DFT results

Task: estimate the LAK ΔSCF on r2SCAN geometries result for an In atom (neighbours O at 2.06, 2.08, 2.18, 2.18 and 2.23 Å; nearest metal Ga at 3.12 Å; 1.93 Å from the defect) at an O vacancy (charge +2; the missing O was bonded to 1 In and 2 Ga; nearest metals In at 1.9 Å, Ga at 2.0 Å, Ga at 2.6 Å, Ga at 2.7 Å and In at 3.3 Å) in amorphous In-Ga oxide (In:Ga = 1:5) (remark: not checked against measurements; a learned potential made the glass; includes a lasting rearrangement of the glass; without the cell's charged background, about 0.2 eV higher per unit of positive charge).
Answer: core-level In 3d binding-energy shift (relative to its element's mean in the defect-free film) 0.30 eV

Task: estimate the HISS result for N on O's site next to a vacancy of Ga in beta-Ga2O3 (C2/m) (on the Ga site with 4 O neighbours at a mean 1.84 Å and the O site with 3 Ga neighbours at a mean 1.87 Å, net spin 1 μB at charge -1 and 0 μB at charge -2, in a metastable form at charge -2) (remark: one charge is never the lowest (negative U); this method missed its lab check).
Answer: transition level above valence band (-1/-2) 4.63 eV and transition level below conduction band (-1/-2) 0.76 eV